DFT results

According to DFT (r2SCAN), the (20-21) intermetallic Th2TcAl3 surface in P63/mmc has a surface energy of 1.49 J/m².